Computed values

TASK run on delafossite AgInO₂ (R-3m), Hf substitutional on In, 1 out of 7 finished: calculated widest gap near the Fermi level = 1.531 eV, calculated gap between filled and empty levels = 0.000 eV [observed: undoped AgInO2 (α, delafossite, R-3m): band gap = 1.92 eV]
HSE run on vanadium tin sulfide (VSnS₄) (Imma), (110) surface plane, d_slab = 9.8 Å (remark: doubtful) finished: spin polarisation near the Fermi level = 3.99 %